First-principles data

| crystal | space group | theory | remark | enthalpy of mixing ΔH_mix from the Cmmm end members HfZrO₄ and HfZrS₄ [meV per atom] |
|---|---|---|---|---|
| HfZrS2O2 | Cmmm | TPSS | doubtful: it includes the strain energy of another functional's geometry | 95.31 |